crystal & symmetry & system & functional & remark & result & experimental value \\
\hline
InRhF6 & R-3 & - & HSE06 & - & theoretical largest gap near EF 4.004 eV; theoretical energy of the lowest unoccupied state relative to the highest occupied state 4.004 eV & - \\
CuSc₂Se & Cmcm & - & PET-OMAD-S (machine-learned potential) & without LO-TO splitting & highest optical phonon frequency at Γ 279 cm^-1 & - \\
aluminum chloride oxide & Pca2₁ & atomically thin sheet, 2-layer & r2SCAN+rVV10 & - & cleavage energy Ecl 0.2 J m⁻² & - \\
Al₄Ru₅Ti & P4/mmm & neutral missing aluminum atom (v_{Al}) (site 2 of 2), 40-atom host supercell & r2SCAN+SOC & - & average DOS within approximately ±0.4 eV of the Fermi level 0.731 states/eV per atom & - \\
Pu₂SSe & P4/mmm & - & PBEsol+SOC & - & total magnetic moment per atom 2.5 Bohr magnetons per atom & - \\
AsCrHf & P-62m & - & PBEsol & - & formation enthalpy -0.6 eV per atom & - \\
AgInSn & P2/m & neutral In vacancy, 24-atom cell & r2SCAN & - & average outward displacement of the defect's nearest neighbors -0.102 Å; maximum atomic displacement in the host lattice 0.215 Å & - \\
AlAu₁₂InPd₂ & Cmmm & - & MS-PBEl & doubtful: it includes the strain energy of another functional's geometry & formation enthalpy -0.2 eV per atom & - \\
monoclinic indium orthovanadate & C2/m & - & LDA & - & theoretical largest gap near EF 2.875 eV; theoretical energy of the lowest unoccupied state relative to the highest occupied state 2.875 eV & - \\
As₂GaPd₇ & I4/mmm & neutral missing arsenic atom (v_{As}), 30-atom host supercell & PBEsol & - & average DOS within approximately ±0.4 eV of the Fermi level 0.394 states/eV per atom & - \\
CaCu₂Mg₂(110) surface & Cmc2₁ & d_slab = 8.1 Å & PBEsol & - & electron work function 3.5 eV & - \\
Mg2CdZn2Se5 & Imm2 & - & r2SCAN & - & effective mass of electrons 0.16 m_0 & - \\
AsGaInP & Pmm2 & substitutional sulfur on the phosphorus site (S_{P}) (next to 2 Ga and 2 In), 1-in-8 replacement & LDA & doubtful: it includes the strain energy of another functional's geometry & energy of substitution -0.1 eV & - \\
MgLa2SiO6 & I4/m & Li substituting for Mg, 1 in 4 & HSE06 & - & theoretical largest gap near EF 4.856 eV; theoretical energy of the lowest unoccupied state relative to the highest occupied state 0.000 eV & - \\
Co2GaAl & - & (110) film, about 8 Å thick & optB86b-vdW & - & electron work function 5.0 eV & - \\
H₆LiNa₂Rh & Fm-3m & - & MACE-MPA-0 (machine-learned potential) & - & G_VRH 29.15 GPa; isotropic Young's modulus in the Voigt–Reuss–Hill (VRH) scheme 71.64 GPa; elastic stiffness constant C11 73.95 GPa; elastic stiffness constant C12 29.03 GPa; elastic stiffness constant C44 34.71 GPa; VRH Poisson's ratio 0.229 & - \\
CaWO4 & I41/a & Se substituting for W, 10% Se & HSE06 & - & cell parameter a 5.246 Å; c 11.43 Å; average distance from the dopant site to its 4 nearest neighbors 1.645 Å; atomic volume change ΔΩ/Ω0 -0.419 % & - \\
trilead tetraoxide & P2₁/c & - & M06-HF & - & theoretical bandgap 8.9 eV & Pb3O4 (red lead, P42/mbc): band gap = 2.14 eV \\
Co₂P₂Zr(100) surface & I4/mmm & d_slab = 5.5 Å & LDA & - & theoretical bandgap 0.0 eV & - \\
AlCuPdPt & Fmmm & - & HSEsol & - & average DOS within approximately ±0.4 eV of the Fermi level 0.190 states/eV per atom; G_VRH 73.92 GPa; isotropic Young's modulus in the Voigt–Reuss–Hill (VRH) scheme 197.7 GPa; highest phonon frequency at q = 0 for the cell used in the calculation 348.2 cm^-1; formation energy referenced to the Pmmm phases of Pt₂CuAl and Pd₂CuAl -13.44 meV per atom; VRH Poisson's ratio 0.337 & - \\
LiNbO3-type zinc metatitanate & - & - & rigid-ion Morse (force field) & - & volume per atom 10 Å³/atom & - \\
CuGaS₃Zr & Cmcm & neutral copper-on-sulfur antisite defect (Cu_{S}) (3-fold site), 36-atom host supercell & r2SCAN & - & theoretical largest gap near EF 0.457 eV; theoretical energy of the lowest unoccupied state relative to the highest occupied state 0.000 eV & - \\
Bi₂InSr & P4/mmm & neutral strontium self-interstitial (Srᵢ), 32-atom host supercell & r2SCAN-L & - & average DOS within approximately ±0.4 eV of the Fermi level 0.442 states/eV per atom & - \\
BrI₂La & Cmcm & atomically thin sheet, 2-layer & HSE06+D3 & - & theoretical Eg (direct) 3.459 eV & - \\